Simulation summary

Mg4Pd3Pt2 [P-3m1]; DFT (r2SCAN); plasma frequency: 5.27 eV; rms Fermi velocity: 7.51 ×10⁵ m/s; resistivity times mean free path: 13.9 ×10⁻¹⁶ Ω m²; lowest plasma frequency: 5.25 eV; highest plasma frequency: 5.29 eV; resistivity times mean free path along best axis: 13.6 ×10⁻¹⁶ Ω m²
BiBa2Sb2 [Immm]; r2SCAN+rVV10; plasma frequency: 3.70 eV; rms Fermi velocity: 6.71 ×10⁵ m/s; resistivity times mean free path: 27.4 ×10⁻¹⁶ Ω m²; lowest plasma frequency: 0.92 eV; highest plasma frequency: 5.66 eV; resistivity times mean free path along best axis: 12.8 ×10⁻¹⁶ Ω m²
Sn2Au2Sr [I4/mmm]; DFT (r2SCAN); plasma frequency: 5.69 eV; rms Fermi velocity: 9.79 ×10⁵ m/s; resistivity times mean free path: 15.2 ×10⁻¹⁶ Ω m²; lowest plasma frequency: 5.49 eV; highest plasma frequency: 6.08 eV; resistivity times mean free path along best axis: 14.3 ×10⁻¹⁶ Ω m²
La5Si2 [C2/c]; DFT (r2SCAN); plasma frequency: 1.65 eV; rms Fermi velocity: 1.85 ×10⁵ m/s; resistivity times mean free path: 36.0 ×10⁻¹⁶ Ω m²; lowest plasma frequency: 1.52 eV; highest plasma frequency: 1.84 eV; resistivity times mean free path along best axis: 31.3 ×10⁻¹⁶ Ω m²
Sn3Ti5P [P6_3/mcm]; DFT (r2SCAN); plasma frequency: 2.40 eV; rms Fermi velocity: 2.61 ×10⁵ m/s; resistivity times mean free path: 23.2 ×10⁻¹⁶ Ω m²; lowest plasma frequency: 2.07 eV; highest plasma frequency: 2.95 eV; resistivity times mean free path along best axis: 16.0 ×10⁻¹⁶ Ω m²
Ti20Ge9Sb3 [Pm]; DFT (r2SCAN); plasma frequency: 2.21 eV; rms Fermi velocity: 2.11 ×10⁵ m/s; resistivity times mean free path: 22.8 ×10⁻¹⁶ Ω m²; lowest plasma frequency: 1.55 eV; highest plasma frequency: 3.07 eV; resistivity times mean free path along best axis: 13.1 ×10⁻¹⁶ Ω m²
W2Sc4Ge3C3 [C2/c]; DFT (r2SCAN); plasma frequency: 2.23 eV; rms Fermi velocity: 3.14 ×10⁵ m/s; resistivity times mean free path: 35.4 ×10⁻¹⁶ Ω m²; lowest plasma frequency: 1.65 eV; highest plasma frequency: 2.67 eV; resistivity times mean free path along best axis: 27.6 ×10⁻¹⁶ Ω m²
Pd9Hf2Sb [P4/mmm]; DFT (r2SCAN); plasma frequency: 2.51 eV; rms Fermi velocity: 3.69 ×10⁵ m/s; resistivity times mean free path: 31.4 ×10⁻¹⁶ Ω m²; lowest plasma frequency: 1.72 eV; highest plasma frequency: 2.82 eV; resistivity times mean free path along best axis: 24.8 ×10⁻¹⁶ Ω m²
distrontium nitride [R-3m]; r2SCAN+rVV10; plasma frequency: 2.62 eV; rms Fermi velocity: 5.14 ×10⁵ m/s; resistivity times mean free path: 36.8 ×10⁻¹⁶ Ω m²; lowest plasma frequency: 1.00 eV; highest plasma frequency: 3.13 eV; resistivity times mean free path along best axis: 25.8 ×10⁻¹⁶ Ω m²
Ca3MgPt3 [Cmcm]; DFT (r2SCAN); plasma frequency: 3.59 eV; rms Fermi velocity: 5.61 ×10⁵ m/s; resistivity times mean free path: 22.3 ×10⁻¹⁶ Ω m²; lowest plasma frequency: 3.36 eV; highest plasma frequency: 3.78 eV; resistivity times mean free path along best axis: 19.7 ×10⁻¹⁶ Ω m²
AlGaBa [C2]; DFT (r2SCAN); plasma frequency: 3.11 eV; rms Fermi velocity: 6.35 ×10⁵ m/s; resistivity times mean free path: 33.0 ×10⁻¹⁶ Ω m²; lowest plasma frequency: 2.62 eV; highest plasma frequency: 3.63 eV; resistivity times mean free path along best axis: 23.7 ×10⁻¹⁶ Ω m²
AlAu2La8 [Imm2]; DFT (r2SCAN); plasma frequency: 1.82 eV; rms Fermi velocity: 2.07 ×10⁵ m/s; resistivity times mean free path: 33.1 ×10⁻¹⁶ Ω m²; lowest plasma frequency: 1.74 eV; highest plasma frequency: 1.90 eV; resistivity times mean free path along best axis: 30.4 ×10⁻¹⁶ Ω m²